{"compound": "monoclinic InPO4", "space_group": "P2_1/c, monoclinic", "observed": "InPO4 (Cmcm): density = 4.9 g/cm³", "method": "r2SCAN+rVV10", "density [g/cm³]": 4.60, "energy above competing phases [meV/atom]": 72, "cohesive energy [eV/atom]": 5.14}
{"compound": "monoclinic Mg2ZnO3", "space_group": "P2_1/m, monoclinic", "method": "r2SCAN+rVV10", "density [g/cm³]": 4.79, "cohesive energy [eV/atom]": 4.86}
{"compound": "monoclinic SrCdB8O14", "space_group": "Pm, monoclinic", "method": "r2SCAN", "density [g/cm³]": 4.28, "energy above competing phases [meV/atom]": 21, "cohesive energy [eV/atom]": 6.44}
{"compound": "monoclinic WBS4", "space_group": "P2_1, monoclinic", "method": "r2SCAN+rVV10", "density [g/cm³]": 4.59, "energy above competing phases [meV/atom]": 15, "cohesive energy [eV/atom]": 5.17}
{"compound": "orthorhombic RbInGa2F8", "space_group": "Pmmn, orthorhombic", "method": "r2SCAN+rVV10", "density [g/cm³]": 4.72, "energy above competing phases [meV/atom]": 5, "cohesive energy [eV/atom]": 4.21}
{"compound": "orthorhombic ScAl3N4", "space_group": "Cmmm, orthorhombic", "method": "r2SCAN", "density [g/cm³]": 4.16, "energy above competing phases [meV/atom]": 227, "cohesive energy [eV/atom]": 5.79}
{"compound": "YIn5(BO3)6", "space_group": "P-3", "method": "r2SCAN", "density [g/cm³]": 5.25, "energy above competing phases [meV/atom]": 6, "cohesive energy [eV/atom]": 5.94}
{"compound": "PNF2", "space_group": "Cmc21", "observed": "PNF2 (monoclinic, high-temperature form, P21/c): density = 2.2 g/cm³ (pycnometry)", "method": "r2SCAN+rVV10", "density [g/cm³]": 2.61, "energy above competing phases [meV/atom]": -82, "cohesive energy [eV/atom]": 4.49}
{"compound": "CoGeSe", "space_group": "P21/c", "method": "r2SCAN+rVV10", "density [g/cm³]": 7.47, "energy above competing phases [meV/atom]": 18, "cohesive energy [eV/atom]": 4.20}
{"compound": "LiMn11Ge11O32(SO4)", "space_group": "P1", "method": "HSE06", "density [g/cm³]": 4.57, "energy above competing phases [meV/atom]": 55}
{"compound": "tetragonal Cu2BeSiTe4", "space_group": "I-4, tetragonal", "method": "r2SCAN+rVV10", "density [g/cm³]": 5.67, "energy above competing phases [meV/atom]": 6, "cohesive energy [eV/atom]": 3.57}
{"compound": "rhombohedral HgSn3Se7", "space_group": "R-3, rhombohedral", "method": "r2SCAN+rVV10", "density [g/cm³]": 6.29, "energy above competing phases [meV/atom]": 18, "cohesive energy [eV/atom]": 3.12}
{"compound": "tetragonal SrHfN2", "space_group": "P4/nmm, tetragonal", "method": "r2SCAN", "density [g/cm³]": 7.33, "cohesive energy [eV/atom]": 6.05}
{"compound": "orthorhombic Ag14ZnSn", "space_group": "Amm2, orthorhombic", "method": "r2SCAN", "density [g/cm³]": 10.04, "energy above competing phases [meV/atom]": 23, "cohesive energy [eV/atom]": 2.78, "states at Fermi level [per eV per atom]": 0.29}
{"compound": "monoclinic BaSrTaNbO7", "space_group": "Cm, monoclinic", "method": "r2SCAN", "density [g/cm³]": 6.39, "energy above competing phases [meV/atom]": -1, "cohesive energy [eV/atom]": 6.73}
{"compound": "rhombohedral BaSrPd", "space_group": "R3m, rhombohedral", "method": "r2SCAN+rVV10", "density [g/cm³]": 4.41, "energy above competing phases [meV/atom]": 33, "cohesive energy [eV/atom]": 3.27, "states at Fermi level [per eV per atom]": 0.36}
{"compound": "triclinic La4Mo3O12", "space_group": "P-1, triclinic", "method": "r2SCAN+U", "density [g/cm³]": 6.93, "energy above competing phases [meV/atom]": 34}
{"compound": "cubic La3AlBr3", "space_group": "I4_132, cubic", "method": "r2SCAN+rVV10", "density [g/cm³]": 4.87, "energy above competing phases [meV/atom]": 44, "cohesive energy [eV/atom]": 4.44, "states at Fermi level [per eV per atom]": 0.43}
{"compound": "rhombohedral Ca3TeO6", "space_group": "R-3, rhombohedral", "method": "r2SCAN", "density [g/cm³]": 4.07, "energy above competing phases [meV/atom]": -75, "cohesive energy [eV/atom]": 5.18}
{"compound": "Ta8Ni23", "space_group": "P-4m2", "system": "no spin", "method": "r2SCAN", "density [g/cm³]": 12.21, "cohesive energy [eV/atom]": 5.79, "states at Fermi level [per eV per atom]": 0.365}
{"compound": "monoclinic Sn5O6", "space_group": "Cc, monoclinic", "method": "r2SCAN", "density [g/cm³]": 5.56, "energy above competing phases [meV/atom]": 33, "cohesive energy [eV/atom]": 4.53}
{"compound": "hexagonal Cs2RbPd3In5", "space_group": "P-6m2, hexagonal", "method": "r2SCAN+rVV10", "density [g/cm³]": 4.55, "energy above competing phases [meV/atom]": 68, "cohesive energy [eV/atom]": 2.98, "states at Fermi level [per eV per atom]": 0.46}
{"compound": "Y8Rh3Pt21", "space_group": "Fm-3m", "method": "r2SCAN", "density [g/cm³]": 15.55, "energy above competing phases [meV/atom]": 17, "cohesive energy [eV/atom]": 6.25, "states at Fermi level [per eV per atom]": 0.70}
{"compound": "cubic Ga16As15N", "space_group": "I-43m, cubic", "method": "r2SCAN", "density [g/cm³]": 5.35, "cohesive energy [eV/atom]": 3.33}
{"compound": "rhombohedral Hf2Bi2N", "space_group": "R-3m, rhombohedral", "method": "vdW-DF-cx", "density [g/cm³]": 12.48, "energy above competing phases [meV/atom]": 41, "states at Fermi level [per eV per atom]": 0.49}
{"compound": "Ho4GaSbS9", "space_group": "Aea2", "observed": "density = 5.874 g/cm³ (orthorhombic, calculated from X-ray cell)", "method": "HSE06", "density [g/cm³]": 5.83, "energy above competing phases [meV/atom]": 2}
{"compound": "trigonal OsC3O3Cl2", "space_group": "P3_1, trigonal", "method": "r2SCAN", "density [g/cm³]": 2.69, "cohesive energy [eV/atom]": 5.54}
{"compound": "trigonal Hg4Zr11N10", "space_group": "P-3m1, trigonal", "method": "PBEsol", "density [g/cm³]": 9.42, "energy above competing phases [meV/atom]": 3, "states at Fermi level [per eV per atom]": 0.33}
{"compound": "monoclinic CuGa2O3(OH)", "space_group": "P2_1/c, monoclinic", "method": "r2SCAN+D4", "density [g/cm³]": 5.72, "energy above competing phases [meV/atom]": 18}
{"compound": "orthorhombic SiC", "space_group": "Pbca, orthorhombic", "observed": "SiC (hexagonal, P63mc): density = 3.21 g/cm³ (293 K); SiC (zincblende, F-43m): cohesive energy = 6.37 eV per atom", "method": "r2SCAN", "density [g/cm³]": 3.09, "energy above competing phases [meV/atom]": 91, "cohesive energy [eV/atom]": 6.35}
{"compound": "cubic Re3Al2B", "space_group": "P4_132, cubic", "method": "r2SCAN", "density [g/cm³]": 13.22, "energy above competing phases [meV/atom]": 295, "cohesive energy [eV/atom]": 6.08, "states at Fermi level [per eV per atom]": 0.85}
{"compound": "cubic Li2ZnTi3O8", "space_group": "P4_332, cubic", "observed": "density = 3.97 g/cm³ (ordered spinel, X-ray density)", "method": "PBEsol", "density [g/cm³]": 3.98, "energy above competing phases [meV/atom]": 42}